Calculated properties

Zr5AgSb3 (P63/mcm) by PBE → length of lattice vector a 8.727 angstrom, c-axis length 5.897 angstrom, ρ 7.935 g/cm3, mean NN distance 2.915 angstrom
TiNbCSi (R3m), under 6 GPa by PBE → electronic DOS in a window of about ±0.2 eV centered on the Fermi energy 0.584 states/eV per atom, ⟨vF⟩ 4.248 10⁵ m/s
NaLi5As2 (P3m1) by HSE06 → theoretical direct band gap 1.940 eV
Ga4TeSeS2 (P3m1), -1.6% (0001) biaxial strain by PBE+D3(BJ) → cell volume per atom 23.9 A^3/atom
Sr3Cr2MnO9 (P63/mmc) by PBE+U → cell volume per atom 12.0 A^3/atom
InGaAlN3 (Cm), -2.4% (010) biaxial strain by PET-OMat-S (machine-learned potential) → strain energy per atom 14.34 meV per atom, mean in-plane normal stress in the tension-positive convention -7.550 GPa
PdSO (R3m) by rev-vdW-DF2 → theoretical bandgap energy 0.52 eV
K2MgTiO4 (Pmm2) by PBEsol (remark: doubtful) → effective mass of electrons 1.44 m0
InGa3O6 (R-3), R-3 chemical order, 50% hetero-pairs by SevenNet-l3i5 (machine-learned potential) → total energy with respect to the R3-ordered phase 7.911 meV per atom
PtCoNi2Si4 (Pm), lattice fixed to that of PtPdNi2Si4 by r2SCAN → electronic DOS in a window of about ±0.2 eV centered on the Fermi energy 0.289 states/eV per atom
PtTe2 (P-3m1) by rSCAN → electronic DOS in a window of about ±0.2 eV centered on the Fermi energy 0.392 states/eV per atom
SnSi3O8 (P3), +1.5% (0001) biaxial strain by PBEsol (remark: doubtful) → reciprocal of the direction-averaged inverse hole effective mass 2.063 m0
CdSc2SnO6 (P-6m2) by r²SCAN+D3(BJ)-ATM → theoretical bandgap energy 0.00 eV
CsSnClI2 (Pmmm), uniaxial strain ∥ [010]: -0.5% by GW (G0W0@PBE) → theoretical bandgap energy 2.63 eV
HgCdS2 (P63mc), lattice fixed to that of HgZnS2 by HSE06@PBE → theoretical direct band gap 1.355 eV
KAuBrI (R3m), under 1.5 GPa by GLLB-SC → effective mass of electrons 0.06 m0
InGaS3 (R32) by MACE-MPA-0 (machine-learned potential) → cell volume per atom 20.7 A^3/atom
half-Heusler DyPtBi, +2.4% (001) biaxial strain by PBEsol → electronic DOS in a window of about ±0.2 eV centered on the Fermi energy 2.879 states/eV per atom, ⟨vF⟩ 0.530 10⁵ m/s, electron spin polarization in an energy window around EF -92.89 %, largest single-site spin moment (m_max) 4.688 μ_B, strain energy per atom 7.352 meV per atom, mean in-plane normal stress in the tension-positive convention 3.364 GPa
cubic WC, -1% (110) biaxial strain by PBEsol → frequency of the lowest Γ-point optical mode (negative values denote imaginary frequencies) 420.0 1/cm
CoAg4Al7 (P2/m), at 4 GPa by WC → electronic DOS in a window of about ±0.4 eV centered on the Fermi energy 0.399 states/eV per atom
Al7As3PSb3 (P1) by HSE06+D3(BJ) → theoretical direct band gap 2.316 eV
SbFeNi2O6 (R3), -2% (0001) biaxial strain by PBE → ε⊥ (normal to the (0001) plane) 2.118 %
Ga6PAs2Sb3 (Pm) by r²SCAN+rVV10 → theoretical direct band gap 0.382 eV
Mg3Zn5O8 (P3m1), P3m1 chemical order, 38% hetero-pairs by HSE06 → theoretical bandgap energy 3.16 eV